Compound & Case & Functional & Remark & Result \\
\hline
an antiparallel bilayer of PtSe2 midway between AbC AcB and AbC BaC stacking & at -2% biaxial strain, sites lettered from the bottom, anions in capitals & optB86b-vdW & not checked against measurements; sensitive to the choice of valence shells & energy relative to AbC AcB stacking 26.37 meV per unit cell; interlayer spacing between the facing atomic planes 3.048 Å \\
an antiparallel bilayer of PtS2 in AbC CbA stacking & at -4% biaxial strain, sites lettered from the bottom, anions in capitals & rev-vdW-DF2 & not checked against measurements; sensitive to the choice of valence shells & energy relative to AbC AcB stacking 80.32 meV per unit cell; interlayer spacing between the facing atomic planes 3.666 Å \\
an antiparallel bilayer of ZrSe2 midway between AbC AcB and AbC BaC stacking & sites lettered from the bottom, anions in capitals & optB86b-vdW & not checked against measurements; sensitive to the choice of valence shells & energy relative to AbC AcB stacking 13.03 meV per unit cell; interlayer spacing between the facing atomic planes 3.157 Å \\
antiparallel HfS$_2$ homobilayer with the stacking sequence AbC CbA & biaxial strain of +2%, stacking sequence read from the bottom up, capital letters denote anions & HSE06-D3(BJ) on r2SCAN+rVV10 geometries & not checked against measurements; sensitive to the layer spacing, which this method didn't relax & energy relative to AbC AcB stacking 98.06 meV per unit cell \\
intermediate structure of antiparallel bilayer HfSe$_2$ halfway between its AbC-AcB and AbC-BaC states & biaxial strain of +4%, stacking sequence read from the bottom up, capital letters denote anions & r2SCAN+rVV10 & not checked against measurements & energy relative to AbC AcB stacking 14.06 meV per unit cell; interlayer spacing between the facing atomic planes 3.297 Å \\
an antiparallel bilayer of PtS2 on HfS2 in AbC BaC stacking & sites lettered from the bottom, anions in capitals, strained to a common lattice & optB86b-vdW & not checked against measurements; sensitive to the choice of valence shells & energy relative to AbC AcB stacking 9.69 meV per unit cell; interlayer spacing between the facing atomic planes 2.976 Å \\
antiparallel bilayer of HfSe2 on ZrSe2 in AbC CbA stacking & stacking listed bottom to top, anions in uppercase, layers strained to a common in-plane lattice constant & LDA & not checked against measurements; rough, as the gap is nearly or fully closed & energy relative to AbC AcB stacking 60.81 meV per unit cell; interlayer spacing between the facing atomic planes 3.464 Å; electrostatic potential step (vacuum above minus below) 62.6 mV \\
an antiparallel bilayer of SnSe2 midway between AbC AcB and AbC BaC stacking & sites lettered from the bottom, anions in capitals & HSE06-D3(BJ) on r2SCAN+rVV10 geometries & not checked against measurements; sensitive to the layer spacing, which this method didn't relax & energy relative to AbC AcB stacking 31.41 meV per unit cell \\
antiparallel SnS$_2$ homobilayer with the stacking sequence AbC CbA & site letters run upward through the stack, cations lowercase and anions uppercase & HSE06-D3(BJ) on r2SCAN+rVV10 geometries & not checked against measurements; sensitive to the layer spacing, which this method didn't relax & energy relative to AbC AcB stacking 111.33 meV per unit cell \\
antiparallel bilayer of PtSe2 on SnS2 in AbC CbA stacking & stacking listed bottom to top, anions in uppercase, layers strained to a common in-plane lattice constant & HSE06-D3(BJ) on r2SCAN+rVV10 geometries & not checked against measurements; sensitive to the layer spacing, which this method didn't relax & energy relative to AbC AcB stacking 136.79 meV per unit cell \\
monolayer SnS$_2$ on monolayer HfS$_2$ in antiparallel AbC BaC stacking & stacking listed bottom to top, anions in uppercase, layers strained to a common in-plane lattice constant & LDA & not checked against measurements & energy relative to AbC AcB stacking 17.58 meV per unit cell; interlayer spacing between the facing atomic planes 2.918 Å; electrostatic potential step (vacuum above minus below) -64.4 mV; interlayer shear mode of rigid layers 13.4 cm-1; interlayer breathing mode of rigid layers 32.3 cm-1 \\
monolayer PtSe$_2$ on monolayer HfS$_2$ in antiparallel AbC BaC stacking & stacking listed bottom to top, anions in uppercase, layers strained to a common in-plane lattice constant & rev-vdW-DF2 & not checked against measurements; sensitive to the choice of valence shells & energy relative to AbC AcB stacking 15.79 meV per unit cell; interlayer spacing between the facing atomic planes 3.077 Å \\